Computed values

* rhombohedral Mg4Pt2Ag (R-3m), Cu_Ag center, 1-in-4 replacement: r2SCAN density of states within about 0.4 eV of the Fermi energy 0.328 states/eV per atom
* tetragonal YRh2Zn4 (P42/mnm), (100) face, 7.4 Å thick film: HSE06 work function Φ 3.85 eV
* trigonal Ti2CuAl3 (P3m1): MACE-MPA-0 (machine-learned potential) bulk modulus B 94 GPa
* rhombohedral ordered Mg0.2Cd0.8Te (R3m): r2SCAN unit-cell parameter a 4.627 angstrom, c 56.56 angstrom
* monoclinic In6PAs5 (Cm): HSE06 computed energy gap 0.53 eV
* triclinic La6OsI10 (P-1), Os_i^{0} center, 34 atoms per supercell: MVS net μ_spin per cell 0.000 Bohr magnetons, largest local magnetic moment (spin contribution) 0.088 Bohr magnetons
* monoclinic KAuS3 (C2/c), (001) face, 10.3 Å thick film: PBEsol computed min. direct gap 1.841 eV
* tetragonal TiVO4 (I41md), N_O center (next to 1 Ti and 2 V), 1-in-24 replacement: PBEsol substitutional energy 3.16 eV
* orthorhombic Ti2VO6 (C222), Pd_V center, 1-in-4 replacement: r2SCAN doped-site bond distance d_avg, averaged over the 4 nearest neighbours 1.994 angstrom, atomic volume change ΔΩ/Ω_0 -6.911 %
* tetragonal SrLa5In4 (P4/mmm), (110) face, 5.5 Å thick film: optPBE-vdW computed energy gap 0.00 eV
* tetragonal Hf4Fe2PdPtSb4 (I-4): r2SCAN+rVV10 CBM effective mass 1.43 mₑ
* monoclinic ordered In0.5Ga0.375Al0.125P (Cm), Va_Ga^{0} center (site 1 of 2), vs. pure elements, 32 atoms/cell: PBEsol+D3(BJ) (remark: doubtful: it includes the strain energy of another functional's geometry) formation energy 4.38 eV